First-principles data

At the DFT-PBEsol level, the titanium iridium silicide TiIrSi2 (No. 11) (ε_biax = +2% in the (001) plane) shows a density of states within about 0.2 eV of the Fermi level of 0.521 states/eV per atom, an energy relative to the unstrained cell of 8.693 meV/atom and a mean in-plane stress, positive in tension of 5.145 GPa. At the rSCAN level, intermetallic CoAg3 (No. 187) shows a density of states within about 0.2 eV of the Fermi level of 0.437 states/eV per atom, a mean Fermi velocity of 6.400 10⁵ m/s, a spin polarisation near the Fermi level of -40.31 % and a largest spin moment on one atom of 2.067 μB. At the DFT (LDA) level, Al2Cd3Ge3C2 (No. 187) (pressure: 3 GPa) shows a density of states within about 0.2 eV of the Fermi level of 0.450 states/eV per atom. According to DFT (LDA), hcp Al (P63/mmc) has a density of states within about 0.2 eV of the Fermi level of 0.404 states/eV per atom and a mean Fermi velocity of 14.85 10⁵ m/s. According to DFT-PBE, the lanthanum indium antimonide LaInSb (No. 109) (pressure: 1 GPa) has a density of states within about 0.2 eV of the Fermi level of 0.418 states/eV per atom. According to DFT-r2SCAN, the tantalum hafnium niobium silicide TaHf2NbSi4 (No. 47) has a density of states within about 0.2 eV of the Fermi level of 0.410 states/eV per atom. At the DFT-PBEsol level, the magnesium iron oxide MgFeO2 (No. 123) shows a density of states within about 0.2 eV of the Fermi level of 0.407 states/eV per atom, a mean Fermi velocity of 4.071 10⁵ m/s, a spin polarisation near the Fermi level of -59.19 % and a largest spin moment on one atom of 2.791 μB. At the DFT-PBEsol level, Fe3CoNi (Fmm2) (-2.4% biaxial strain in the (100) plane) (remark: doubtful) shows a density of states within about 0.2 eV of the Fermi level of 0.939 states/eV per atom. According to DFT-r2SCAN, monoclinic WP2 has a density of states within about 0.2 eV of the Fermi level of 0.269 states/eV per atom. According to DFT-PBE, the vanadium silicide VSi2 (No. 139) has a density of states within about 0.2 eV of the Fermi level of 0.416 states/eV per atom and a mean Fermi velocity of 4.928 10⁵ m/s. According to DFT-r2SCAN, an ultrathin sheet of GeSb2S4 (in the unit cell of GeSb2Se4) (remark: doubtful) has a density of states within about 0.2 eV of the Fermi level of 0.110 states/eV per atom. According to rSCAN, HfNiGeSi (Pm) has a density of states within about 0.2 eV of the Fermi level of 0.479 states/eV per atom.